{"formula": "Zr7GeO16", "sg": "No. 1", "xc": "r2SCAN", "enthalpy of formation [eV atom⁻¹]": -3.46}
{"formula": "SnPb3Te4", "sg": "No. 221", "xc": "HSEsol", "enthalpy of formation [eV atom⁻¹]": -0.40}